{"formula": "Tl4Pb4Sn", "sg": "I4/mmm", "xc": "r²SCAN+rVV10", "spin polarization of the current (negative for minority spin) [%]": 0.00, "r.m.s. velocity on the Fermi surface [10⁵ m/s]": 10.15, "ħω_p (minimum over directions) [eV]": 5.74, "resistivity–MFP product [10⁻¹⁶ Ω m²]": 15.6, "product of bulk resistivity and mean free path along the most favourable axis [10⁻¹⁶ Ω m²]": 14.6, "ρλ along the worst axis [10⁻¹⁶ Ω m²]": 16.1}